First-principles data

At the ωB97M-V//ωB97X-D3(BJ) level, the gas-phase dissociation Mn(iPr-amd)2⁺ → Mn(iPr-amd) + iPr-amd⁺ (rearranged) (iPr-amd: N,N'-diisopropylacetamidinato) (remark: not checked against measurements) shows an E_diss at 0 K of 3.57 eV.
At the ωB97M-V//ωB97X-D3(BJ) level, the gas-phase dissociation FeCpMe(CO)2⁻ → FeMe(CO)2 + Cp⁻ (remark: not checked against measurements; the double hybrid and the other functionals disagree; a ground state's spin is unsure) shows an E_diss at 0 K of 1.88 eV.
According to ωB97M-V//ωB97X-D3(BJ), the gas-phase dissociation Co(NH2)(cod)⁺ → Co(NH2) + cod⁺ (cod: 1,5-cyclooctadiene) (remark: not checked against measurements; spin-contaminated) has an E_diss at 0 K of 4.47 eV.
According to ωB97M-V//ωB97X-D3(BJ), the gas-phase dissociation WF6(thf)⁺ (in loosely held pieces) → WF5(thf) + F⁺ (thf: tetrahydrofuran) (remark: not checked against measurements) has an E_diss at 0 K of 11.84 eV.
According to ωB97M-V//ωB97X-D3(BJ), the gas-phase dissociation Cu(OH)(iPr-amd)⁺ → Cu(OH) + iPr-amd⁺ (rearranged) (iPr-amd: N,N'-diisopropylacetamidinato) (remark: not checked against measurements) has an E_diss at 0 K of 0.98 eV.
At the ωB97M-V//ωB97X-D3(BJ) level, the gas-phase dissociation NbF4(OtBu)⁻ → NbF3(OtBu)⁻ + F (remark: not checked against measurements) shows an E_diss at 0 K of 5.63 eV.
According to ωB97M-V//ωB97X-D3(BJ), the gas-phase dissociation WF6(thf)⁻ (in loosely held pieces) → WF5(thf) + F⁻ (thf: tetrahydrofuran) (remark: not checked against measurements) has an E_diss at 0 K of 3.57 eV.
At the ωB97M-V//ωB97X-D3(BJ) level, the gas-phase dissociation HfF2(NMe2)⁺ → HfF2 + NMe2⁺ (rearranged) (remark: not checked against measurements; the spin-orbit correction may lower a closed shell slightly too much) shows an E_diss at 0 K of 2.75 eV.
At the ωB97M-V//ωB97X-D3(BJ) level, the gas-phase dissociation SiCl3(hfac)⁻ → SiCl2(hfac)⁻ + Cl (hfac: hexafluoroacetylacetonato) (remark: not checked against measurements) shows an E_diss at 0 K of 3.07 eV.
At the ωB97M-V//ωB97X-D3(BJ) level, the gas-phase dissociation TiCl4(PH3)⁻ (in loosely held pieces) → TiCl3(PH3)⁻ + Cl (remark: not checked against measurements; unsure, as CCSD(T) disagrees) shows an E_diss at 0 K of 4.15 eV.
At the ωB97M-V//ωB97X-D3(BJ) level, the gas-phase dissociation Y(NH2)(OEt)2⁺ → Y(NH2)(OEt) + OEt⁺ (rearranged) (remark: not checked against measurements) shows an E_diss at 0 K of 3.12 eV.
At the ωB97M-V//ωB97X-D3(BJ) level, the gas-phase dissociation SeCl(NEt2)⁺ → Se(NEt2)⁺ + Cl (remark: not checked against measurements; the ion is at best metastable) shows an E_diss at 0 K of 2.12 eV.
At the ωB97M-V//ωB97X-D3(BJ) level, the unimolecular decomposition of the free SbH2(NiPr2) cation to H + SbH(NiPr2)⁺ (remark: not checked against measurements; the ion is at best metastable) shows an E_diss at 0 K of 1.90 eV.